First-principles data

When CaLaMn$_{4}$As$_{4}$ (P4/mmm) is calculated with DFT-HSE06, the calculated band gap is 0.00 eV. We ran evGW0@r²SCAN on AlBN$_{2}$ (P3m1) and found that its calculated band gap is 6.00 eV. We ran DFT-HSE06 on Ba4Ga (I4/m) and found that its calculated band gap is 0.00 eV. When MgMn$_{4}$Se$_{2}$Te$_{3}$ (I-4m2) (spin-restricted) is calculated with TM, the calculated band gap is 0.00 eV.